Calculated properties

We ran HSE06-D3(BJ)//r²SCAN+rVV10 on the etch step *ZrF + HF(g) → *ZrF-F + H (on 1 O) (HF splitting its H-F bond; once the site has reacted with 1 HF) on clean m-ZrO2(-111) (1.33 nm² supercell) (remark: not checked against measurements; a higher saddle may lie on the way; the saddle covers only a later part of the step; the saddle covers only part of the step) and found that its energy barrier for the back reaction is 0.00 eV. We ran ωB97X-D3(BJ) on gaseous InF3(SMe2)⁻ (doublet, anion of: (dimethyl sulfide)trifluoroindium) and found that its highest Hirshfeld spin population among the fluorine atoms is 0.09 and its Hirshfeld spin population on the dimethyl sulfide ligand is 0.01. We ran one-shot HSE06 on r²SCAN+rVV10 orbitals and geometries on an M-phase (P21/c) HfO2 (-111) film with 6 layers of metal ions and vacuum on both sides (bare slab, 2 Sc_Hf + 1 V_O per 44 Å² cell, Sc in the topmost cation layer) (remark: not checked against measurements; the k-mesh can miss a band edge) and found that its depth of the valence band maximum below the vacuum level of the face near the dopants is 6.76 eV, its far-side ionization potential (IP) is 7.60 eV, its dopant-side electron affinity is 1.35 eV, its electron affinity χ on the far side of the film is 2.19 eV and its computed bandgap energy (counting any surface states) is 5.41 eV. We ran B2GP-PLYP-D3(BJ)//ωB97X-D3(BJ) on the gas-phase dissociative ionization e⁻ + [ZnF2]2 → ZnF2⁺ + ZnF2 + 2 e⁻ (remark: not checked against measurements) and found that its thermochemical onset at 0 K is 15.03 eV.